First-principles data

Task: estimate the harmonic transition-state theory on optB88-vdW//rev-vdW-DF2 result for the reaction Ru(tmm)(CO)* → Ru(tmm)* + CO* on Ru(10-11) (tmm: trimethylenemethane) (remark: the same calculation in rev-vdW-DF2 missed its lab check on barriers).
Answer: decadic logarithm of the forward rate coefficient in s⁻¹ at 200 °C 11.6, decadic logarithm of the forward rate coefficient in s⁻¹ at 300 °C 11.8, decadic logarithm of the forward rate coefficient in s⁻¹ at 400 °C 12.0 and base-10 logarithm of the per-site reverse rate constant in s⁻¹ at 300 °C and unit coverages 11.0